First-principles data

Compound	Symmetry	Theory	Highest Γ-point phonon frequency without LO–TO splitting (HSE06) [cm⁻¹]	Band strength A of the most intense infrared absorption with the HSE06 hybrid functional [km/mol per formula unit]	HSE06 total integrated infrared absorption intensity per unit volume [km/mol per Å³]	Relative contribution of the most intense peak to the total infrared intensity at the HSE06 level [%]	Wavenumber of the most intense infrared band calculated with HSE06 [cm⁻¹]
orthorhombic KCuO₂	Cmcm	DFT-HSE06	708	1271	23.26	78	622